DFT results

* Ga2Al3Sb5 [R3m], at 4 GPa: DFT (LDA) calculated lowest direct bandgap 0.837 eV
* Y3SiC [Pm-3m], using the Sc3SiC cell parameters: DFT-PBEsol calculated bandgap energy 0.0 eV